Within r²SCAN+SOC, the platinum bismuth telluride PtBiTe [Pmn2_1] (on the lattice of PtSbTe) is found to have a density of states N(E) averaged over approximately E_F ± 0.2 eV of 0.516 states/eV per atom.